With DFT-r2SCAN, we obtain for the Ca–vacancy complex (Ca_{Hf}–V_{O}) in baddeleyite-type HfO₂ (O site (3 × Hf, 2.04–2.14 Å), q = -2) (remark: such values missed their lab check) an initial-state O 1s core-level binding energy shift relative to the pristine crystal for an atom 2.3 Å from the defect center of -0.82 eV, an initial-state O 1s core-level binding energy shift relative to the pristine crystal for an atom 2.4 Å from the defect center of -1.05 eV, an initial-state O 1s core-level binding energy shift relative to the pristine crystal for an atom 2.5 Å from the defect center of -0.81 eV, an initial-state O 1s core-level binding energy shift relative to the pristine crystal for an atom 2.6 Å from the defect center of -0.68 eV, an initial-state O 1s core-level binding energy shift relative to the pristine crystal for an atom 2.9 Å from the defect center of -0.19 eV and an initial-state O 1s core-level shift (CLS) in binding energy vs. pristine bulk, mean over 2 atoms 3.1 Å from the defect centre of -0.26 eV.
With r2SCAN+rVV10, we obtain for polar orthorhombic ZrO₂ (space group 29) with cation-site Ga at 6.25% and compensating O vacancies on 1.56% of the O sublattice ((001) layer under equibiaxial strain of -3%, one Zr₃₀Ga₂O₆₃ special quasi-random cell, domain-wall-free switching with interchange of spacer and polar sublayers) a mean anion travel with respect to the cation sublattice of 0.519 angstrom and a path-averaged effective charge of an anion of -2.08 e.
Calculations on the wet chemical oxidation of the In-As bond in InAs (cluster model In(OH)₂(H₂O)-AsH₂) by aqueous H₂O₂ (microsolvated by 2 additional H2O, c(etchant) = 1 mol/L, oxidation in multiple steps) with LC-ωPBE-D3(BJ)/SMD//B3LYP-D4 (remark: this method missed its lab check; includes the metal's uptake of water; the metal may hold too few waters) yield a relative Gibbs energy of the pre-reactive complex (25 °C, separated reactants as zero) of -10.2 kJ mol⁻¹, a Gibbs free energy difference ΔG at 25 °C of transition state 1 (In-O formation accompanied by H transfer) with respect to the sum of the isolated reactants of 32.3 kJ mol⁻¹, a free energy at 25 °C of the intermediate with the bond unbroken and a new non-aqua ligand on the metal centre, relative to the isolated reactants of -2.7 kJ mol⁻¹, a free energy of the second transition state (formation of the As-O bond, cleavage of the In-As and O-O bonds and hydrogen transfer) with respect to the isolated reactants at 25 °C of 143.3 kJ mol⁻¹ and a Gibbs free energy of the product complex relative to the separated reactants at 25 °C of -276.7 kJ mol⁻¹.
Calculations on aqueous-phase scission of the zirconium–oxygen bond in Zr(OH)F₂-OZr(OH)₃ (a molecular model for ZrO₂) by HF (1 M etchant, 3 more waters treated explicitly, bond from the metal to the incoming group forms first) with ωB97M-V/SMD//B3LYP-D4 (remark: this method missed its lab check; the metal has fewer neighbors than in many solids, so may react far more easily than its film; the metal may hold too few waters; ωB97M-V's barriers on metals are below measured ones; forms with a further bridge, which can be much lower, were left out) yield an overall free-energy barrier ΔG‡ (25 °C, largest climb from the reactants or any earlier minimum) of 53.4 kJ mol⁻¹ and a log10 of the Eyring rate constant per bond (s⁻¹) at 25 °C and 1 M etchant of 3.4.
With rev-vdW-DF2, we obtain for an adlayer of cod on Al/Cu-terminated η2-CuAl(001) (axes b < c < a) (1.23 nm² cell, cod: 1,5-cyclooctadiene) a φ (coverage 0.8 nm⁻²) of 4.24 eV, a mean atoms-in-molecules (Bader) net charge per adsorbate at 0.8 per square nanometre of -1.31 e, a φ (coverage 1.6 nm⁻²) of 4.37 eV, a mean atoms-in-molecules (Bader) net charge per adsorbate at 1.6 per square nanometre of -1.30 e, a φ (coverage 2.4 nm⁻²) of 4.53 eV and a mean atoms-in-molecules (Bader) net charge per adsorbate at 2.4 per square nanometre of -1.28 e.
With HSE06-D3(BJ)//r2SCAN+rVV10, we obtain for the etch step (*O)SiCl3 + Cl2(g) → *OCl + SiCl4(g) (Cl2 breaking the last Si-O back bond; once the site has reacted with 2 HCl) on α-cristobalite SiO₂(101) at a single-silanol coverage of 4.9 groups/nm² (1.63 nm² supercell) a computed electronic gap of the starting thin slab model, counting surface states of 7.51 eV, a slab valence band maximum (VBM) including surface states, relative to vacuum, before reaction of -8.90 eV, a lowest unoccupied level of the slab relative to the vacuum level before reaction of -1.40 eV, a computed post-step slab gap (thin slab, incl. surface states, free of gaseous products) of 5.57 eV, a slab HOMO energy vs. vacuum after reaction, with any gas-phase product removed of -8.53 eV and a lowest unoccupied eigenvalue of the reacted slab, referenced to the vacuum level, with no gas-phase products present of -2.96 eV.
Calculations on the reaction Pb(PMe3)* + 2 F* → Pb vacancy + PbF2(PMe3)(g) at a top Pb atom (originally bonded to 7 F) on β-PbF2(111) (1.35 nm² cell) with rev-vdW-DF2//r2SCAN+rVV10 (remark: not checked against measurements; the vacancy's form may be peculiar to r2SCAN+rVV10) yield an etch product desorption energy of 3.06 eV.
With non-spin-polarized r2SCAN+rVV10//rev-vdW-DF2, we obtain for the reaction AlBrCl* → AlCl* + Br* on D023-ZrAl3(110) (remark: the same calculation in rev-vdW-DF2 missed its lab check; these minima needn't be the lowest) an ETS − E_min, with min the local minimum just before the transition state of 0.220 eV and a reverse barrier from the local minimum just after the transition state of 0.178 eV.
Calculations on an ordered monolayer of the alkene C14H28 (C-H* + R-CH=CH2 → C-CH2CH2R*, R = dodecyl) on diamond(111):H at full coverage (one H per topmost C atom) (molecules packed at 5.21 per nm², 2 to a cell) with BEEF-vdW on rev-vdW-DF2 geometries (remark: this kind of calculation missed its lab check; such changes were mostly too negative) yield a work function shift relative to the uncoated surface, from the vacuum potential step in the absence of band bending of -0.43 eV.
Calculations on an ordered monolayer of the sulfonic acid C6H6O3S (R-SO3H → RSO3* + ½ H2, R = phenyl) on pristine TiN(100) (molecules packed at 3.74 per nm², 1 to a cell) with r2SCAN+rVV10 on rev-vdW-DF2 geometries (remark: not checked against measurements) yield a reaction energy per molecule relative to the uncoated surface and gas-phase molecules (negative = favorable) of -3.17 eV and a work function of the surface without the monolayer of 2.80 eV.
Calculations on N_O with added H near the a-Al₂O₃/a-In₃GaZn₂O₈ interface (6.9 Å into the a-In₃GaZn₂O₈ from interface 1) with DFT-HSE06 (remark: one site in one model; this method missed its lab check) yield an A_iso(14N) of the atom with the highest spin population, q = +3 of 32.0 MHz.
With DFT-HSE06, we obtain for the Nb–Sr complex (Nb_{Zr}–Sr_{Zr}) in m-ZrO₂ (charge state -2, total spin 1/2, approximate point group C1) a combined contribution of all niobium atoms to the net spin magnetisation of 0.75 electrons, a combined contribution of all oxygen atoms to the net spin magnetisation of 0.19 electrons, a combined contribution of all strontium atoms to the net spin magnetisation of 0.00 electrons and a combined contribution of all zirconium atoms to the net spin magnetisation of 0.06 electrons.
With HSE06 on r2SCAN geometries, we obtain for an O atom (bonded to 3 In; 3.20 Å from the defect) at an O vacancy (charge +2; the missing O was bonded to 3 In; nearest metals In at 2.3 Å, In at 2.4 Å, In at 3.3 Å, In at 3.4 Å and In at 4.0 Å) in amorphous-phase In₂O₃ (remark: such values missed their lab check; a learned potential made the glass; includes a lasting rearrangement of the glass) a ¹⁷O quadrupolar coupling constant C_Q of 5.15 MHz.
With TASK, we obtain for carbon substituting for silicon with added hydrogen close to the interface between HfO₂ and Si(001) (depth 3.2 Å in the Si, upper (001) face against HfO₂, interface 1) (remark: one site in one model; the passivant doesn't stay bonded at the defect; its depth differs with its charge; the same calculation in HSE06 missed its lab check) a (+1/-1) charge transition level above the Si VBM of 0.96 eV.
Calculations on a Ga atom occupying a Ta lattice site (Ga_{Ta}) in Ta₂N (P3̄1m) with DFT-r2SCAN (remark: not checked against measurements) yield a Ga impurity formation energy, referenced to bulk Ga and bulk Ta of 2.51 eV.
Calculations on Ge-site Ga impurity at the 90-degree Shockley partial dislocation in Ge (Fd3̄m) (Burgers vector 1/6⟨112⟩, line along ⟨110⟩, glide plane (111), core structure: glide set, with the single-period reconstruction, one defect per 16.1 Å of line) with DFT-r2SCAN yield a dNN(Ga), bulk, q = -1 of 2.43 angstrom and a q_Löwdin(Ga), bulk, defect charge -1 of -0.12 e.